Sc3In3GaN7 in R3m, +1% biaxial strain in the (0001) plane, other dimensions held by DFT-PBEsol (remark: doubtful) => static dielectric constant 64.6